Computed values

| formula | space group | system | functional | remark | result |
|---|---|---|---|---|---|
| tetragonal SnZn2Sb2 (tin zinc antimonide) | I4cm, #108 | - | BLYP | doubtful | DOS within ~0.2 eV of E_F 0.233 states/eV per atom |
| MnP-type NiSi | Pnma | (001) surface, 5.5 Å film | DFT-PBEsol | - | DOS within ~0.2 eV of E_F 0.590 states/eV per atom |
| tetragonal BaNiAuP (barium nickel gold phosphide) | P4/nmm, #129 | (100) slab, 7.7 Å film | DFT-PBEsol | - | DOS within ~0.2 eV of E_F 0.690 states/eV per atom |
| tetragonal Sr2AlO4 (strontium aluminum oxide) | I4/mmm, #139 | (001) slab, 18.7 Å film | HISS | - | DOS within ~0.2 eV of E_F 0.745 states/eV per atom |
| hexagonal InSc4C2S | P-6m2, #187 | (11-20) slab, 5.0 Å film | vdW-DF3-opt1 | - | DOS within ~0.2 eV of E_F 0.473 states/eV per atom |
| hexagonal intermetallic Ba5Ca | P-62m, #189 | (10-10) slab, 6.4 Å film | HSE12s | doubtful: the cells may differ in a second way, such as a distortion that only some of them made, so their differences needn't come from the stated change | DOS within ~0.2 eV of E_F 1.626 states/eV per atom |
| cubic Ti3Te (titanium telluride) | Pm-3m, #221 | (111) slab, 14.1 Å film | DFT-PBEsol | - | DOS within ~0.2 eV of E_F 1.210 states/eV per atom |
| MnCo4Ni4 | - | (100) film, about 11 Å thick (on the ordered crystal's own axes), with Pd for the outermost Ni | HSEsol | - | DOS within ~0.2 eV of E_F 0.208 states/eV per atom; spin polarization near E_F 0.00 %; largest local magnetic moment (spin contribution) 4.023 μ_B |